Simulation summary

Formula	Symmetry	Method	Remark	Result
TiGe2C3	P6_3mc	PET-MAD-S 1.6+D3(BJ) (machine-learned potential)	-	ΔEf 0.18 eV atom⁻¹
ordered Sn0.125Si0.875	Cm	r2SCAN	without LO-TO splitting	highest-frequency Γ mode without LO–TO splitting 506 1/cm